Simulation summary

Ca3Sn2O7 in Cmc2_1, temperature: 300 | Boltzmann equation in the hybrid HSE06 | mean lattice thermal conductivity at 300 K by the Boltzmann equation in HSE06: 4.79 W/(m K) | lattice thermal conductivity in its worst direction at 300 K by the Boltzmann equation in HSE06: 4.16 W/(m K) | ratio of the best direction's lattice thermal conductivity to the worst's at 300 K by the Boltzmann equation in HSE06: 1.26 | mean width of the phonons, as a share of their frequency, at 300 K by the Boltzmann equation in HSE06: 2.04 % | share of the lattice thermal conductivity that is tunnelling between modes at 300 K by the Boltzmann equation in HSE06: 13.52 %